Simulation summary

r2SCAN meta-GGA gives gallium incorporated on the germanium sublattice (GaGe) (next to 3 Se) in a sheet of Ge3SSeTe (1 in every 12 substituted) a calculated largest spacing between adjacent energy levels near the Fermi level of 0.340 eV and a calculated energy separation between the highest filled and lowest empty states of 0.000 eV. HSE06 hybrid DFT predicts that silicon incorporated on the arsenic sublattice (SiAs) in GaIn5N4As2 (space group P31m) (1 in every 6 substituted) has a largest atomic spin magnetic moment of 0.207 Bohr magnetons. BLYP predicts that SnSi3CGe3(010) (space group Cm) (11.4 Å thick film) (remark: doubtful: it includes the strain energy of another functional's geometry) has a specific surface energy of 0.81 J/m^2. PBEsol+D3(BJ) gives tellurium incorporated on the sulfur sublattice (TeS) (site 2 of 3) in a sheet of Ge2S3Se (1 in every 18 substituted) (remark: doubtful) an ionization potential of 5.95 eV.